Computed values

Compound	Symmetry	Theory	ΔEf [eV/atom]
RbZr2HTe2	P4/mmm	r2SCAN	-0.96
CuSiO3	Pmma	r²SCAN+rVV10	-2.10
MnRu2S6	Pnnm	r2SCAN	-0.63
URu3Si2	P6/mmm	r2SCAN	-0.59